Calculated properties

## ordered Ge0.0625Si0.9375 (Amm2), V_Si× center (site 3 of 8), Si-rich environment, 32 atoms per supercell
r²SCAN results
defect formation enthalpy ΔH_f: 3.52 eV

## 15R-ZnS (R3m), V_Zn× center (site 5 of 5), S-rich environment, 40 atoms per supercell
GGA-PBE results
remark: doubtful: it includes the strain energy of another functional's geometry
defect formation enthalpy ΔH_f: 2.19 eV

## NbMo3S5Se3 (P3m1), neutral Se vacancy (site 1 of 3), 36-atom cell, from the pure elements
SCAN results
remark: doubtful: it includes the strain energy of another functional's geometry
defect formation enthalpy ΔH_f: 2.69 eV

## Sn2CdTe3 (P-3m1), Cd_i× center, vs. pure elements, 24 atoms/cell
GGA-PBEsol results
remark: doubtful
defect formation enthalpy ΔH_f: 1.49 eV

## W2Mo2SeTe7 (Pm), neutral Te vacancy (site 6 of 7), 24-atom cell, from the pure elements
PBE+D3(BJ) results
defect formation enthalpy ΔH_f: 2.39 eV

## SrAg2 (Imma), neutral Ag vacancy, 24-atom cell, Sr-rich
r²SCAN results
remark: doubtful: it includes the strain energy of another functional's geometry
defect formation enthalpy ΔH_f: 0.31 eV

## Si8C7Ge (Pm), V_C× center (site 1 of 7), vs. pure elements, 32 atoms/cell
optB88-vdW results
remark: doubtful: it includes the strain energy of another functional's geometry
defect formation enthalpy ΔH_f: 2.71 eV

## ordered Ge0.25Si0.75 (R3m), V_Si× center (next to 3 Ge and 1 Si), +1% biaxial strain in the (0001) plane (cubic {111}), 52-atom supercell, Si-rich conditions
GGA-PBE results
remark: doubtful: it includes the strain energy of another functional's geometry
defect formation enthalpy ΔH_f: 2.55 eV

## In3Ga3PAs5 (Pmm2), neutral In vacancy (next to 2 As and 2 P), 24-atom cell, from the pure elements
GGA-PBEsol results
remark: doubtful
defect formation enthalpy ΔH_f: 3.19 eV

## Cd3SSeTe (P3m1), neutral Te-on-S antisite, 24-atom cell, from the pure elements
PET-MAD-S 1.6 (machine-learned potential) results
defect formation enthalpy ΔH_f: 0.44 eV

## Ni2CaP2 (I4/mmm), Ca_Ni× center, vs. pure elements, 25 atoms/cell
revTPSS results
remark: doubtful: it includes the strain energy of another functional's geometry
defect formation enthalpy ΔH_f: 2.77 eV

## In2AlP2Sb (Imm2), neutral In-on-Al antisite, 30-atom cell, from the pure elements
PET-OMat-S (machine-learned potential) results
defect formation enthalpy ΔH_f: 0.40 eV

## Mg3ZnIn2 (P-62m), neutral In vacancy, 36-atom cell, from the pure elements
GGA-PBE results
defect formation enthalpy ΔH_f: 0.52 eV

## Al2Ga2GeO8 (Cm), V_O× center (site 4 of 8), vs. pure elements, 26 atoms/cell
GGA-PBEsol results
defect formation enthalpy ΔH_f: 5.27 eV

## Ga3InAs2Sb2 (Amm2), As_Sb× center (next to 4 Ga), vs. pure elements, 32 atoms/cell
SevenNet-l3i5 (machine-learned potential) results
defect formation enthalpy ΔH_f: -0.25 eV

## Al2Co3Ti (Pmma), Co_Al× center (site 2 of 2), vs. pure elements, 24 atoms/cell
MACE-MPA-0 (machine-learned potential) results
defect formation enthalpy ΔH_f: 1.70 eV

## InTaScC (P6_3mc), V_Sc× center, in-plane strain: +0.8% biaxial, plane: (0001), cell size: 32 atoms, μ_i = μ_i(pure element)
GGA-PBE results
remark: doubtful: it includes the strain energy of another functional's geometry
defect formation enthalpy ΔH_f: 4.32 eV

## GeS2 (I-42d), S_Ge× center, Ge-rich environment, 24 atoms per supercell
GGA-PBE results
defect formation enthalpy ΔH_f: 3.73 eV

## Ti2NbN3 (Immm), neutral N vacancy (site 1 of 2), 30-atom cell, from the pure elements
GGA-PBE results
defect formation enthalpy ΔH_f: 2.10 eV

## Ge4SSeTe2 (Pm), Te_Se× center, -1.5% biaxial strain in the (010) plane of the ordered structure, 32-atom supercell, referenced to the pure elements
r²SCAN results
remark: doubtful: it includes the strain energy of another functional's geometry
defect formation enthalpy ΔH_f: 0.48 eV

## C16 RhZr2, Zr_Rh× center, Rh-rich environment, 24 atoms per supercell
GGA-PBEsol results
defect formation enthalpy ΔH_f: 3.70 eV

## GaCCl (P-3m1), H_i× center, vs. pure elements, 24 atoms/cell
rev-vdW-DF2 results
defect formation enthalpy ΔH_f: 0.49 eV

## GeSi5C5Sn (Cm), Ge_Si× center (next to 3 C and 1 Ge), vs. pure elements, 36 atoms/cell
GGA-PBEsol results
defect formation enthalpy ΔH_f: 0.74 eV

## gray antimony (Sb), N_i× center, vs. pure elements, 32 atoms/cell
GGA-PBE results
defect formation enthalpy ΔH_f: 2.33 eV

## FeCuSe2 (P-42m), V_Fe× center, vs. pure elements, 32 atoms/cell
PET-OMat-S (machine-learned potential) results
defect formation enthalpy ΔH_f: 0.56 eV

## In3Sb (Pm-3m), O_i× center, Sb-rich environment, 32 atoms per supercell
LDA results
defect formation enthalpy ΔH_f: -2.45 eV

## AlGa2ScO6 (Cm), V_O× center (next to 1 Ga and 2 Sc), vs. pure elements, 30 atoms/cell
revPBE results
remark: doubtful: it includes the strain energy of another functional's geometry
defect formation enthalpy ΔH_f: 4.48 eV

## AgNO2 (Imm2), neutral O vacancy, 32-atom cell, from the pure elements
SevenNet-0+D3(BJ) (machine-learned potential) results
defect formation enthalpy ΔH_f: 2.38 eV

## β-HgS (F-43m), S_i× center, Hg-rich environment, 32 atoms per supercell
SevenNet-0 (machine-learned potential) results
defect formation enthalpy ΔH_f: 1.16 eV

## GeSi14C (P3m1), V_Si× center (site 2 of 14), vs. pure elements, 48 atoms/cell
LDA results
remark: doubtful: it includes the strain energy of another functional's geometry
defect formation enthalpy ΔH_f: 3.06 eV

## NbHf2CN2 (P3m1), V_C× center, vs. pure elements, 24 atoms/cell
MACE-MPA-0 (machine-learned potential) results
defect formation enthalpy ΔH_f: 1.53 eV

## Cr3Si-type PtMo3, V_Pt× center, Pt-rich environment, 32 atoms per supercell
GGA-PBEsol results
defect formation enthalpy ΔH_f: 3.58 eV